Relaxed structures from a DFT study of these cases:
- (cyclopentadienyl)tris(dimethylamido)hafnium adsorbed on a full inhibitor layer of thiophene (bound by thiophene → C4H3S* + ½ H2; 4.7 per nm²) on bare Cu(111)
- the reaction HfCp(NMe2)3 → C11H22HfN3* + H* (by C-H scission; HfCp(NMe2)3 = (cyclopentadienyl)tris(dimethylamido)hafnium) at a full inhibitor layer of thiophene (bound by thiophene → C4H3S* + ½ H2; 4.7 per nm²) on bare Cu(111)
- the reaction HfCp(NMe2)3 → Hf(C5H5)(NMe2)2* + NMe2* (HfCp(NMe2)3 = (cyclopentadienyl)tris(dimethylamido)hafnium) at a full inhibitor layer of thiophene (bound by thiophene → C4H3S* + ½ H2; 4.7 per nm²) on bare Cu(111)
- the reaction [C4H3S]* + HfCp(NMe2)3 → NMe2* + [C4H3S]Hf(C5H5)(NMe2)2* (HfCp(NMe2)3 = (cyclopentadienyl)tris(dimethylamido)hafnium) at a full inhibitor layer of thiophene (bound by thiophene → C4H3S* + ½ H2; 4.7 per nm²) on bare Cu(111)
- (cyclopentadienyl)tris(dimethylamido)hafnium adsorbed on a full inhibitor layer of thiophene (bound by thiophene → C4H3S* + ½ H2; 4.7 per nm²), less one molecule per cell, on bare Cu(111)
- the reaction HfCp(NMe2)3 → C11H22HfN3* + H* (by C-H scission; HfCp(NMe2)3 = (cyclopentadienyl)tris(dimethylamido)hafnium) at a full inhibitor layer of thiophene (bound by thiophene → C4H3S* + ½ H2; 4.7 per nm²), less one molecule per cell, on bare Cu(111)
- the reaction HfCp(NMe2)3 → Hf(C5H5)(NMe2)2* + NMe2* (HfCp(NMe2)3 = (cyclopentadienyl)tris(dimethylamido)hafnium) at a full inhibitor layer of thiophene (bound by thiophene → C4H3S* + ½ H2; 4.7 per nm²), less one molecule per cell, on bare Cu(111)
- the reaction [C4H3S]* + HfCp(NMe2)3 → NMe2* + [C4H3S]Hf(C5H5)(NMe2)2* (HfCp(NMe2)3 = (cyclopentadienyl)tris(dimethylamido)hafnium) at a full inhibitor layer of thiophene (bound by thiophene → C4H3S* + ½ H2; 4.7 per nm²), less one molecule per cell, on bare Cu(111)

They can include metastable forms and reference structures, such as a clean host or a free molecule. Learned potentials proposed many of the starting structures, and made any amorphous part.

A slab (C35Cu108H41HfN3S6), relaxed in r2SCAN+rVV10 with the first 54 atoms held:
194
Lattice="13.0813 0 0 -6.5407 11.3288 0 0 0 30" pbc="T T F"
Cu 2.907 0 6
Cu 7.267 0 6
Cu 11.628 0 6
Cu 0.727 1.259 6
Cu 5.087 1.259 6
Cu 9.448 1.259 6
Cu -1.454 2.518 6
Cu 2.907 2.518 6
Cu 7.267 2.518 6
Cu 0.727 3.776 6
Cu 5.087 3.776 6
Cu 9.448 3.776 6
Cu -1.454 5.035 6
Cu 2.907 5.035 6
Cu 7.267 5.035 6
Cu -3.634 6.294 6
Cu 0.727 6.294 6
Cu 5.087 6.294 6
Cu -1.454 7.553 6
Cu 2.907 7.553 6
Cu 7.267 7.553 6
Cu -3.634 8.811 6
Cu 0.727 8.811 6
Cu 5.087 8.811 6
Cu -5.814 10.07 6
Cu -1.453 10.07 6
Cu 2.907 10.07 6
Cu 1.454 0 8.056
Cu 5.814 0 8.056
Cu 10.174 0 8.056
Cu -0.727 1.259 8.056
Cu 3.634 1.259 8.056
Cu 7.994 1.259 8.056
Cu 1.454 2.518 8.056
Cu 5.814 2.518 8.056
Cu 10.174 2.518 8.056
Cu -0.727 3.776 8.056
Cu 3.634 3.776 8.056
Cu 7.994 3.776 8.056
Cu -2.907 5.035 8.056
Cu 1.454 5.035 8.056
Cu 5.814 5.035 8.056
Cu -0.727 6.294 8.056
Cu 3.634 6.294 8.056
Cu 7.994 6.294 8.056
Cu -2.907 7.553 8.056
Cu 1.454 7.553 8.056
Cu 5.814 7.553 8.056
Cu -5.087 8.811 8.056
Cu -0.727 8.811 8.056
Cu 3.634 8.811 8.056
Cu -2.907 10.07 8.056
Cu 1.454 10.07 8.056
Cu 5.814 10.07 8.056
Cu 0.007 0.003 10.124
Cu 2.163 1.242 10.075
Cu 6.559 1.273 10.102
Cu 10.894 1.268 10.092
Cu -0.039 2.508 10.125
Cu 4.332 2.509 10.102
Cu 2.168 3.747 10.098
Cu 10.858 3.779 10.062
Cu -0.005 5.012 10.086
Cu 4.37 5.023 10.099
Cu 8.713 5.013 10.09
Cu -2.195 6.274 10.068
Cu 2.203 6.296 10.093
Cu 6.527 6.259 10.129
Cu -4.359 7.56 10.117
Cu 0.012 7.55 10.071
Cu -2.2 8.803 10.077
Cu 2.18 8.787 10.09
Cu 6.525 8.797 10.086
Cu -0.027 10.021 10.134
Cu 4.385 10.04 10.096
Cu -4.401 10.052 10.12
Cu -2.181 11.306 10.076
Cu 2.18 11.314 10.053
Cu 8.706 2.538 10.169
Cu 6.566 3.74 10.152
Cu 4.352 7.545 10.241
Cu -1.419 7.509 12.027
Cu 2.94 10.066 12.038
Cu 0.725 11.272 12.039
Cu 11.615 0.083 12.108
Cu 5.08 1.215 12.052
Cu 9.413 1.187 12.063
Cu 5.103 3.728 12.136
Cu 0.715 3.797 12.131
Cu -1.438 5.037 12.095
Cu 2.926 5.018 12.07
Cu -3.638 6.336 12.083
Cu 0.729 6.266 12.058
Cu 7.266 7.514 12.082
Cu -3.655 11.301 12.073
Cu 0.718 1.312 12.176
Cu 2.949 2.428 12.18
Cu 11.461 2.587 12.158
Cu 7.267 4.983 12.182
Cu -3.64 8.841 12.207
Cu 0.749 8.776 12.211
Cu -1.465 10.026 12.2
Cu 7.22 10.077 12.204
Cu 5.09 6.241 12.264
Cu 2.883 7.572 12.316
Cu 5.136 8.79 12.268
Cu 7.247 2.447 12.364
C 10.844 3.851 13.555
S 9.291 4.73 13.665
C 1.812 2.17 13.813
C 1.76 8.093 13.943
C 6.078 9.508 13.902
C -2.457 9.563 13.875
H 6.637 0.015 14.241
H 9.125 0.749 14.198
N 7.418 2.003 14.372
H 5.439 1.291 14.491
S 1.801 3.791 14.464
H 2.157 10.159 14.481
S -2.293 7.991 14.606
H 7.842 8.431 14.598
H 1.308 0.247 14.701
H 3.632 0.185 14.724
S 4.985 10.598 14.725
C 6.453 0.977 14.75
C 1.385 1.317 14.831
C 8.729 1.564 14.834
H 9.464 2.362 14.82
Cu 6.905 3.75 14.849
C -1.677 3.965 14.823
S 4.732 5.859 14.804
C 7.04 9.122 14.838
C 1.758 9.205 14.794
S 1.058 6.784 14.865
C -2.748 10.46 14.905
H -0.742 3.482 15.052
C 9.508 5.221 15.298
H 4.114 2.814 15.636
C 6.169 5.288 15.607
H 3.648 7.854 15.742
H 6.506 0.776 15.829
C -2.39 4.722 15.775
H 8.8 5.889 15.76
H 8.662 1.161 15.854
C 4.457 7.156 15.897
C 1.236 3.315 16.015
C 1.07 1.957 16.053
C 1.222 8.999 16.084
C 6.894 9.693 16.124
C -2.617 8.534 16.196
C -2.837 9.89 16.191
C 5.808 10.52 16.223
C 0.802 7.708 16.276
C 4.191 2.849 16.713
C 6.383 6.136 16.701
H 1.089 4.031 16.809
H -2.033 4.9 16.784
H 1.145 9.774 16.836
H 0.747 1.423 16.938
C 5.409 7.167 16.867
H 7.566 9.479 16.946
H -2.638 7.852 17.034
H -3.087 10.457 17.08
H 5.451 11.061 17.089
H 5.034 0.868 17.224
H 9.563 2.541 17.218
H 3.443 4.898 17.182
H 0.348 7.28 17.158
H 7.288 6.116 17.309
C 3.819 3.947 17.534
C 4.666 1.826 17.553
H 5.45 7.918 17.642
H 8.802 4.048 17.685
Hf 6.236 3.771 17.784
H 8.454 0.406 17.895
C 8.918 2.994 17.978
N 7.626 2.337 18.073
H 6.803 0.465 18.535
C 7.764 0.978 18.531
C 4.604 2.284 18.893
H 9.453 2.989 18.939
C 4.053 3.588 18.88
H 5.368 6.365 19.201
N 6.737 4.79 19.518
H 8.174 0.944 19.553
H 3.889 4.214 19.743
H 4.922 1.739 19.77
C 6.021 5.965 19.975
H 6.715 6.765 20.279
H 7.93 3.278 20.375
C 7.409 4.191 20.654
H 5.394 5.739 20.853
H 8.138 4.885 21.098
H 6.692 3.935 21.453

A slab (C35Cu108H41HfN3S6), relaxed in r2SCAN+rVV10 with the first 54 atoms held:
194
Lattice="13.0813 0 0 -6.5407 11.3288 0 0 0 30" pbc="T T F"
Cu 2.907 0 6
Cu 7.267 0 6
Cu 11.628 0 6
Cu 0.727 1.259 6
Cu 5.087 1.259 6
Cu 9.448 1.259 6
Cu -1.454 2.518 6
Cu 2.907 2.518 6
Cu 7.267 2.518 6
Cu 0.727 3.776 6
Cu 5.087 3.776 6
Cu 9.448 3.776 6
Cu -1.454 5.035 6
Cu 2.907 5.035 6
Cu 7.267 5.035 6
Cu -3.634 6.294 6
Cu 0.727 6.294 6
Cu 5.087 6.294 6
Cu -1.454 7.553 6
Cu 2.907 7.553 6
Cu 7.267 7.553 6
Cu -3.634 8.811 6
Cu 0.727 8.811 6
Cu 5.087 8.811 6
Cu -5.814 10.07 6
Cu -1.453 10.07 6
Cu 2.907 10.07 6
Cu 1.454 0 8.056
Cu 5.814 0 8.056
Cu 10.174 0 8.056
Cu -0.727 1.259 8.056
Cu 3.634 1.259 8.056
Cu 7.994 1.259 8.056
Cu 1.454 2.518 8.056
Cu 5.814 2.518 8.056
Cu 10.174 2.518 8.056
Cu -0.727 3.776 8.056
Cu 3.634 3.776 8.056
Cu 7.994 3.776 8.056
Cu -2.907 5.035 8.056
Cu 1.454 5.035 8.056
Cu 5.814 5.035 8.056
Cu -0.727 6.294 8.056
Cu 3.634 6.294 8.056
Cu 7.994 6.294 8.056
Cu -2.907 7.553 8.056
Cu 1.454 7.553 8.056
Cu 5.814 7.553 8.056
Cu -5.087 8.811 8.056
Cu -0.727 8.811 8.056
Cu 3.634 8.811 8.056
Cu -2.907 10.07 8.056
Cu 1.454 10.07 8.056
Cu 5.814 10.07 8.056
Cu 2.166 1.252 10.066
Cu 6.548 1.261 10.097
Cu 10.901 1.275 10.121
Cu -0.04 2.529 10.13
Cu 4.326 2.518 10.107
Cu 6.563 3.734 10.129
Cu 2.167 3.768 10.093
Cu 10.864 3.777 10.084
Cu 0.016 5.002 10.121
Cu 4.362 5.025 10.071
Cu 8.717 5.014 10.089
Cu -2.18 6.267 10.078
Cu 2.195 6.302 10.095
Cu 6.541 6.266 10.091
Cu 0.01 7.547 10.082
Cu -4.348 7.553 10.131
Cu -2.198 8.801 10.085
Cu 2.178 8.79 10.094
Cu 6.525 8.792 10.096
Cu -4.405 10.043 10.112
Cu 4.372 10.045 10.107
Cu -2.185 11.299 10.07
Cu 2.176 11.318 10.061
Cu 6.526 11.312 10.102
Cu 8.705 2.538 10.158
Cu 4.356 7.548 10.212
Cu -0.026 10.026 10.159
Cu 5.027 1.223 12.042
Cu -1.427 7.519 12.044
Cu 0.699 1.245 12.067
Cu 9.405 1.203 12.072
Cu 5.079 3.773 12.114
Cu -1.383 5.032 12.116
Cu 7.27 5.011 12.14
Cu 2.953 5.063 12.071
Cu -3.614 6.312 12.099
Cu 0.739 6.264 12.09
Cu 7.278 7.508 12.086
Cu 2.908 10.076 12.052
Cu -3.683 11.32 12.052
Cu 0.712 11.287 12.085
Cu 11.598 0.077 12.154
Cu 2.887 2.476 12.175
Cu 11.494 2.598 12.221
Cu 5.127 6.236 12.205
Cu -3.64 8.832 12.224
Cu 0.743 8.778 12.231
Cu -1.482 10.049 12.214
Cu 7.212 10.068 12.203
Cu 7.219 2.408 12.293
Cu 0.805 3.747 12.253
Cu 2.916 7.577 12.292
Cu 5.12 8.767 12.255
C -2.147 3.915 13.63
S 9.316 4.684 13.668
C 1.777 2.829 13.87
C 1.771 8.016 13.907
C -2.662 9.618 13.853
C 5.854 9.601 13.884
Cu 6.452 3.907 14.163
H 5.144 1.398 14.321
N 7.161 2.044 14.258
H 2.959 0.173 14.491
H 0.172 1.465 14.454
H 7.712 8.715 14.601
H 1.993 10.062 14.599
S 4.74 10.733 14.637
H 6.326 0.124 14.694
H 9.225 2.342 14.652
S 1.273 6.56 14.732
C 6.108 1.199 14.806
C 1.005 2.087 14.771
S 2.978 3.673 14.817
S -1.947 8.313 14.762
C 6.894 9.4 14.796
C -3.086 10.578 14.78
C -1.608 4.175 14.889
C 1.721 9.047 14.851
H 8.617 0.733 15.045
C 8.362 1.803 15.042
H -0.61 3.845 15.145
C 9.453 5.275 15.271
H 5.544 6.933 15.378
H 8.665 5.865 15.716
C -2.417 4.912 15.788
H 5.985 1.395 15.882
C 6.794 10.135 16.002
H 8.201 2.105 16.09
C 1.351 2.235 16.131
C 1.307 8.666 16.144
C -2.826 10.265 16.128
C 5.667 10.909 16.069
S 5.89 4.653 16.227
C 6.023 6.368 16.166
C 1.018 7.327 16.236
C 2.413 3.086 16.318
C -2.205 9.046 16.282
H -2.099 5.189 16.787
H -5.545 10.091 16.788
H 11.879 0.22 16.874
H 0.833 1.736 16.941
H 1.229 9.353 16.977
H -3.083 10.915 16.956
H 10.207 2.369 17.087
H 0.703 6.766 17.105
H 2.868 3.392 17.248
C 6.795 6.805 17.204
H -1.883 8.574 17.199
H 9.381 0.009 17.289
H 4.616 2.028 17.371
H 7.012 7.85 17.375
C 6.893 4.46 17.646
H -0.337 11.267 17.849
C 7.266 5.743 18.022
C 9.934 2.506 18.142
C 5.027 1.755 18.33
H 9.645 3.561 18.252
C 9.209 0.239 18.351
N 8.848 1.622 18.542
C 5.86 0.647 18.588
H 1.885 10.906 18.718
H 10.832 2.343 18.756
H 7.875 5.92 18.901
H 3.596 11.321 18.888
Hf 7.249 2.733 19.063
C 4.821 2.445 19.551
H 4.239 3.347 19.676
C 6.184 0.656 19.967
H 0.278 11.277 20.478
C 5.529 1.761 20.566
N 7.963 3.789 20.646
H 6.145 4.846 20.781
H 9.843 2.889 20.872
C 7.084 4.718 21.327
C 9.203 3.616 21.371
H 9.755 4.565 21.449
H 7.542 5.715 21.409
H 5.582 2.042 21.607
H 6.845 4.383 22.348
H 9.026 3.263 22.398
